DFT results

Task: estimate the r2SCAN + a Boltzmann size-effect model result for CrB-type ScSi (Cmcm) ((101) top surface, current in that plane and perpendicular to [10-1], single crystal with fully diffuse surfaces) (remark: not checked against measurements; its bulk resistivity comes from a calculation that missed its lab check).
Answer: thin-film resistivity at 295 K and 5 nm thickness 74.4 uOhm cm, thin-film resistivity at 295 K and 10 nm thickness 51.4 uOhm cm and thin-film resistivity at 295 K and 20 nm thickness 39.9 uOhm cm

Task: estimate the r2SCAN + a Boltzmann size-effect model result for ScGe (Cmcm) (averaged over orientations, single crystal with fully diffuse surfaces) (remark: not checked against measurements; its bulk resistivity comes from a calculation that missed its lab check).
Answer: thin-film resistivity at 295 K and 5 nm thickness 69.2 uOhm cm, thin-film resistivity at 295 K and 10 nm thickness 52.5 uOhm cm, thin-film resistivity at 295 K and 20 nm thickness 43.8 uOhm cm and thin-film resistivity at 295 K and 50 nm thickness 38.9 uOhm cm

Q: What does r2SCAN + a Boltzmann size-effect model give for Ru2NbAl (#225) ((111) surface orientation, in-plane transport direction orthogonal to [10-1], no grain boundaries, purely diffuse surface scattering) (remark: not checked against measurements; its bulk resistivity comes from a calculation that missed its lab check; it has a gap in HSE06, so may be no metal)?
A: The thin-film resistivity at 295 K and 5 nm thickness is 279 uOhm cm, the thin-film resistivity at 295 K and 10 nm thickness is 175 uOhm cm and the thin-film resistivity at 295 K and 20 nm thickness is 117 uOhm cm.

Q: What does r2SCAN + a Boltzmann size-effect model give for LiNi2Si (#225) ((001) single crystal, transport along [110], fully diffuse surface scattering (p = 0)) (remark: not checked against measurements; its bulk resistivity comes from a calculation that missed its lab check)?
A: The thin-film resistivity at 295 K and 5 nm thickness is 13.9 uOhm cm, the thin-film resistivity at 295 K and 10 nm thickness is 10.5 uOhm cm and the thin-film resistivity at 295 K and 20 nm thickness is 8.52 uOhm cm.

Q: What does r2SCAN + a Boltzmann size-effect model give for Li5Ni3N3 (#189) ((0001) surface orientation, in-plane transport direction orthogonal to [11-20], no grain boundaries, purely diffuse surface scattering) (remark: not checked against measurements; its bulk resistivity comes from a calculation that missed its lab check)?
A: The thin-film resistivity at 295 K and 5 nm thickness is 804 uOhm cm, the thin-film resistivity at 295 K and 10 nm thickness is 419 uOhm cm and the thin-film resistivity at 295 K and 20 nm thickness is 227 uOhm cm.

Q: What does RPBE + a Boltzmann size-effect model give for LiPd (#187) (grain-boundary-free, perfectly rough surfaces (p = 0), orientationally averaged) (remark: not checked against measurements; its bulk resistivity comes from a calculation that missed its lab check)?
A: The thin-film resistivity at 295 K and 5 nm thickness is 20.7 uOhm cm, the thin-film resistivity at 295 K and 10 nm thickness is 13.3 uOhm cm, the thin-film resistivity at 295 K and 20 nm thickness is 9.18 uOhm cm and the thin-film resistivity at 295 K and 50 nm thickness is 6.43 uOhm cm.

Task: estimate the r2SCAN + a Boltzmann size-effect model result for Nb3Be2 (#127) ((101) surface orientation, in-plane transport direction orthogonal to [010], no grain boundaries, purely diffuse surface scattering) (remark: not checked against measurements; its bulk resistivity comes from a calculation that missed its lab check).
Answer: thin-film resistivity at 295 K and 5 nm thickness 55.2 uOhm cm, thin-film resistivity at 295 K and 10 nm thickness 49.3 uOhm cm and thin-film resistivity at 295 K and 20 nm thickness 46.6 uOhm cm

Q: What does PBEsol + a Boltzmann size-effect model give for LiPt7 (#225) (grain-boundary-free, perfectly rough surfaces (p = 0), orientationally averaged) (remark: not checked against measurements; its bulk resistivity comes from a calculation that missed its lab check)?
A: The thin-film resistivity at 295 K and 5 nm thickness is 14.6 uOhm cm, the thin-film resistivity at 295 K and 10 nm thickness is 11.9 uOhm cm, the thin-film resistivity at 295 K and 20 nm thickness is 10.5 uOhm cm and the thin-film resistivity at 295 K and 50 nm thickness is 9.70 uOhm cm.